Computed values

Within HSE06 ΔSCF on r2SCAN geometries, an O atom (neighbours Zn at 2.04 Å (which has 4 O), In at 2.06 Å (4 O), In at 2.13 Å (4 O); 1.87 Å from the defect) at an O vacancy (charge +2; the missing O was bonded to 4 In; nearest metals In at 2.1 Å, In at 2.2 Å, In at 2.4 Å, In at 2.8 Å and Zn at 3.0 Å) in amorphous indium zinc oxide with an atomic In:Zn ratio of 1:2 (remark: not checked against measurements; a learned potential made the glass; includes a lasting rearrangement of the glass; without the cell's charged background, about 0.2 eV higher per unit of positive charge) is found to have a core-electron binding energy shift ΔCEBE of O 1s from the O mean in the defect-free film of 0.50 eV.
one V atom on substrate-free monolayer 1H-MoS2 with a Mo-centred vacancy including three of its first-shell S atoms (cut from the top face) (adsorption from the upper side, 77 sheet atoms per supercell) was studied in r2SCAN+rVV10, where its HOMO energy relative to the vacuum level on the atom's side equals -5.86 eV and its LUMO level, with the atom-side vacuum level as zero equals -5.26 eV.